Calculated properties

PbUO$_2$(SeO$_3$)$_2$ (Pmc2$_1$, orthorhombic)
functional: DFT (r2SCAN)
convex hull distance ΔE$_{hull}$: 0.0 meV atom⁻¹
cohesive energy: 4.78 eV per atom
ρ: 5.98 g/cm³
spin-orbit-corrected formation energy per atom: -1.755 eV per atom

MgHgSe$_2$ (Cm, monoclinic)
functional: r²SCAN with spin–orbit coupling
E$_g$ (r2SCAN+SOC): 1.12 eV

GaAs (P4$_2$/mnm, tetragonal)
functional: r²SCAN+rVV10
centroid of the occupied As 4p PDOS (E$_{VBM}$ = 0): -3.03 eV

Sr2Ca6Mn8O23 (Pmm2)
functional: r²SCAN+U
volume magnetization μ$_{0M}$: 0.55 T
spin polarization P at the Fermi energy: 100 %

La$_5$CoSb$_2$ (Pbam, orthorhombic)
functional: r²SCAN+rVV10
average interband contribution to Im(ε) in the 800–2500 nm range: 29

Sr5Sn2P6 (Pbam)
functional: r²SCAN+rVV10
mean atoms-in-molecules (AIM) basin volume for Sr: 19.4 Å3
mean atoms-in-molecules (AIM) basin volume for Sn: 22.2 Å3
mean atoms-in-molecules (AIM) basin volume for P: 34.3 Å3

Ni$_3$Pt$_2$Si$_2$ (C2/m, monoclinic)
functional: DFT (r2SCAN)
N(E$_F$) with SOC: 0.44 per eV per atom
cohesive energy with SOC: 5.26 eV per atom

RbKLiAlF$_6$ (R-3m, rhombohedral)
functional: hybrid DFT (HSE06)
calculated E$_g$ (direct): 9.85 eV
calculated E$_{gap}$ with SO coupling: 9.85 eV